Simulation summary

[r²SCAN] S_N-doped cubic BN (F-43m) at 1.56% N-site occupancy (1.3×10^21 cm^-3), regularly spaced neutral dopants, constrained to the pristine r2SCAN cell, no SO coupling (remark: the same calculation in HSE06 missed its lab check): rigid-band electron optical effective mass of the undoped host at equal carrier density = 0.417 m0, bare plasma energy for the same number of electrons in the rigid bands of the undoped host = 2.10 eV
[r²SCAN-D4/SMD//B3LYP-D4] aqueous cleavage of the Ge-Ge bond of Ge(OH)2-Ge on an edge of a ten-atom cage cut from germanium and capped with H, as on a (100) face (a cluster model of germanium) by OH⁻, 3 additional explicit H₂O, etchant at 1 mol L⁻¹, associative reaction path (remark: this method missed its lab check; ωB97M-V's barriers for Ge and SiGe are far above those from measured etch rates): Gibbs energy of activation at 25 °C taken as the largest increase from the reactants or any preceding minimum = 60.7 kJ/mol, log10 of the per-bond transition state theory rate in s⁻¹ at 25 °C in 1 M etchant = 2.2
[binary-encounter-Bethe (BEB) theory on G0W0 levels//ωB97X-D3(BJ)] gaseous Ru(CO)5, name: pentacarbonylruthenium (remark: not checked against measurements): σ_max (total electron-impact ionization) = 20.3 Å², electron energy at the peak of the ionisation cross section = 90 eV
[r²SCAN on HSE06 geometries] HfZrO4 (Pc), Si–C defect pair (Si_Hf–C_O), polar orthorhombic phase, Hf and Zr in alternate (001) planes, charge +1, spin 1/2, on the O site with 2 Hf and 1 Zr at a mean 2.11 Å, about C1 symmetry, nucleus: O with 2 Zr at 2.02 to 2.16 Å and 1 Hf at 2.08 Å, 2.78 Å from the atom with the most spin: ¹⁷O quadrupole coupling constant = 1.40 MHz, N↑ − N↓ in the atom's Voronoi cell = 0.025 electrons